DFT results

1. monoclinic I2NbSe2 in C2/m: optB86b-vdW density 5.60 g/cm³, energy above competing phases -18 meV/atom